TlNbO4 (space group Pnc2, no. 30), constrained to the InNbO4 lattice by DFT-PBEsol → calculated min. direct gap 2.397 eV
BeCd4Se3Te2 (space group Imm2), at 1 GPa by mTASK → calculated min. direct gap 2.034 eV